First-principles data

When LaZn2Al3 (space group P6/mmm) is calculated with r²SCAN, the cell volume per atom is 19.0 Å^3/atom.